DFT results

Y3MoS6 in R-3 | DFT-HSE06 (remark: not the ground state) | max. atomic spin moment ms 2.377 μB